Calculated properties

Within DFT-PBEsol, Mn3 Rh2 Se8 (space group C2/m) (remark: not the ground state) is found to have a density of states within about 0.4 eV of the Fermi level of 0.482 states/eV per atom, a spin polarisation near the Fermi level of -12.93 % and a largest spin moment on one atom of 4.111 μB.

B2 PdCu (space group Pm3̄m) was studied in vdW-DF3-opt2, where its density of states within about 0.4 eV of the Fermi level equals 1.084 states/eV per atom.

A zirconium substitutional on hafnium (Zr(Hf)) in Hf1 Ir1 Rh1 Sn1 (space group I4̄m2) (1/8 substitution) was studied in DFT-r2SCAN, where its substitution energy equals 0.01 eV.

Within DFT-r2SCAN, the Co1 Rh2 Ru1 (112̄0) surface (space group R3̄m) (5.3 Å slab) (remark: doubtful) is found to have a work function of 4.52 eV.

Within SevenNet-l3i5 (machine-learned potential), a boron substitutional on carbon (B(C)) in C1 N2 O2 Yb2 (space group P3̄m1) (1/4 substitution) is found to have a substitution energy of 0.80 eV.

Within DFT (LDA), a (110) film of WIr (about 8 Å thick) is found to have a density of states within about 0.2 eV of the Fermi level of 0.873 states/eV per atom.

Within SevenNet-l3i5 (machine-learned potential), a neutral missing molybdenum atom (v(Mo)) (site 3 of 3) in Mo3 Te8 Ti1 (space group Pmm2) (24-atom supercell, elemental reference states) (remark: doubtful: it includes the strain energy of another functional's geometry) is found to have a formation energy of 1.53 eV.

The (100) surface of In2Al3N5 (space group C2) (14.6 Å film) was studied in AM05, where its electron affinity equals 3.20 eV.